Computed values

CoPd (R-3m); GGA-PBE; formation energy 0.10 eV/atom
ordered Ga0.8Al0.2P (11-20) (R3m), film 3.8 angstroms in thickness; revPBE (remark: doubtful: it includes the strain energy of another functional's geometry); surface energy 0.55 J/m2